Computed values

| compound | symmetry | method | spectral reflectance R(λ) at 450 nm [%] | spectral reflectance R(λ) at 550 nm [%] | spectral reflectance R(λ) at 633 nm [%] | spectral reflectance R(λ) at 650 nm [%] |
|---|---|---|---|---|---|---|
| rhombohedral Zr₆AlN | R3̄ | r²SCAN | 50 | 51 | 55 | 55 |